* SrRh<sub>2</sub>B<sub>2</sub> (strontium rhodium boride) in #70, carbon-for-boron substitution, 1/12 substitution: DFT-r2SCAN D(E) averaged from about 0.4 eV below to about 0.4 eV above E<sub>F</sub> 0.244 states/eV per atom
* Ta<sub>2</sub>MoZn intermetallic in #123: optB88-vdW D(E) averaged from about 0.4 eV below to about 0.4 eV above E<sub>F</sub> 0.504 states/eV per atom
* La<sub>3</sub>ZnO<sub>6</sub> (lanthanum zinc oxide) in #36: optB88-vdW D(E) averaged from about 0.4 eV below to about 0.4 eV above E<sub>F</sub> 0.892 states/eV per atom
* Y<sub>2</sub>CuSe (yttrium copper selenide) in #166: DFT-HSE06 D(E) averaged from about 0.4 eV below to about 0.4 eV above E<sub>F</sub> 0.591 states/eV per atom
* titanium aluminide in #51, hafnium-for-titanium substitution (next to 6 Al and 6 Ti), 1/16 substitution: optB86b-vdW D(E) averaged from about 0.4 eV below to about 0.4 eV above E<sub>F</sub> 0.997 states/eV per atom
* Pt<sub>5</sub>P<sub>2</sub> (platinum phosphide) in #15, nickel-for-platinum substitution (site 3 of 3), 10% Ni doping: DFT (LDA) D(E) averaged from about 0.4 eV below to about 0.4 eV above E<sub>F</sub> 0.466 states/eV per atom
* Zr3Pt2AuAl3 in P31m, Fe substituting for Pt, 1 in 6: DFT-r2SCAN D(E) averaged from about 0.4 eV below to about 0.4 eV above E<sub>F</sub> 0.426 states/eV per atom
* rock-salt hafnium nitride in #225, cadmium-for-hafnium substitution, 12.5% Cd doping: LAK D(E) averaged from about 0.4 eV below to about 0.4 eV above E<sub>F</sub> 0.269 states/eV per atom
* ordered PtSe<sub>1.6</sub>Te<sub>0.4</sub> in #156, neutral platinum on the tellurium site (site 1 of 2), 45 atoms per supercell: HSE06+D3(BJ) D(E) averaged from about 0.4 eV below to about 0.4 eV above E<sub>F</sub> 0.160 states/eV per atom
* SrRh<sub>6</sub>As<sub>4</sub> (strontium rhodium arsenide) in #187, neutral arsenic on the rhodium site (12-fold site), 33 atoms per supercell: DFT-r2SCAN D(E) averaged from about 0.4 eV below to about 0.4 eV above E<sub>F</sub> 0.460 states/eV per atom
* YCu<sub>2</sub>Zn intermetallic in #62: DFT-r2SCAN D(E) averaged from about 0.4 eV below to about 0.4 eV above E<sub>F</sub> 0.498 states/eV per atom
* Ga<sub>6</sub>N<sub>2</sub>PAs<sub>3</sub> in #1, carbon-for-nitrogen substitution (site 2 of 2), 1/4 substitution: DFT-PBEsol D(E) averaged from about 0.4 eV below to about 0.4 eV above E<sub>F</sub> 0.122 states/eV per atom
* Ti<sub>2</sub>PtAl<sub>3</sub> intermetallic in #194, neutral aluminum on the platinum site, 36 atoms per supercell: DFT-r2SCAN D(E) averaged from about 0.4 eV below to about 0.4 eV above E<sub>F</sub> 0.561 states/eV per atom, spin polarisation in the vicinity of the Fermi level -20.77 %, largest local spin magnetic moment μ<sub>spin</sub> 0.886 Bohr magnetons
* Y<sub>8</sub>BiTe<sub>4</sub>Se<sub>3</sub> in #166, sulfur-for-selenium substitution, 1/6 substitution: DFT-PBEsol D(E) averaged from about 0.4 eV below to about 0.4 eV above E<sub>F</sub> 0.433 states/eV per atom
* Zr2TiSnTe8 in P2/m: TM D(E) averaged from about 0.4 eV below to about 0.4 eV above E<sub>F</sub> 0.414 states/eV per atom
* Zr<sub>3</sub>Ta<sub>5</sub>C<sub>8</sub> (zirconium tantalum carbide) in #12, neutral carbon vacancy (site 1 of 4), 48 atoms per supercell: optPBE-vdW D(E) averaged from about 0.4 eV below to about 0.4 eV above E<sub>F</sub> 0.266 states/eV per atom
* Cu3Au-type PdCu<sub>3</sub>, ruthenium-for-palladium substitution, 1/8 substitution: DFT-r2SCAN D(E) averaged from about 0.4 eV below to about 0.4 eV above E<sub>F</sub> 0.480 states/eV per atom
* Cu<sub>4</sub>GaGe (copper gallium germanide) in #74, platinum-for-copper substitution (next to 7 Cu, 4 Ga and 1 Ge), 3.12% Pt doping: DFT-PBEsol D(E) averaged from about 0.4 eV below to about 0.4 eV above E<sub>F</sub> 0.252 states/eV per atom
* Ni<sub>7</sub>Ge (nickel germanide) in #187, cobalt-for-nickel substitution (site 1 of 3), 7.14% Co doping: AM05 D(E) averaged from about 0.4 eV below to about 0.4 eV above E<sub>F</sub> 1.304 states/eV per atom, spin polarisation in the vicinity of the Fermi level -40.70 %, net magnetic moment of the simulation cell (spin only) 6.231 Bohr magnetons, largest local spin magnetic moment μ<sub>spin</sub> 1.772 Bohr magnetons
* RuPt4NiGe4 in Amm2, neutral Ge vacancy (next to 2 Ni, 4 Pt and 2 Ru), 30-atom cell: optB88-vdW D(E) averaged from about 0.4 eV below to about 0.4 eV above E<sub>F</sub> 0.479 states/eV per atom
* BaPdP in P-6m2, neutral P vacancy, 24-atom cell: r2SCAN+SOC (remark: doubtful) D(E) averaged from about 0.4 eV below to about 0.4 eV above E<sub>F</sub> 0.405 states/eV per atom
* MgHf2Pd9 in P4/mmm, neutral Pd-on-Hf antisite, 24-atom cell: DFT-HSE06 D(E) averaged from about 0.4 eV below to about 0.4 eV above E<sub>F</sub> 0.450 states/eV per atom
* MnFe<sub>3</sub>Ni<sub>4</sub> intermetallic in #10, neutral manganese vacancy, 32 atoms per supercell: BEEF-vdW D(E) averaged from about 0.4 eV below to about 0.4 eV above E<sub>F</sub> 0.894 states/eV per atom, spin polarisation in the vicinity of the Fermi level -25.26 %, net magnetic moment of the simulation cell (spin only) 50.55 Bohr magnetons, largest local spin magnetic moment μ<sub>spin</sub> 3.266 Bohr magnetons
* CaCuSn intermetallic in #157, neutral tin vacancy, 27 atoms per supercell: rev-vdW-DF2 D(E) averaged from about 0.4 eV below to about 0.4 eV above E<sub>F</sub> 0.524 states/eV per atom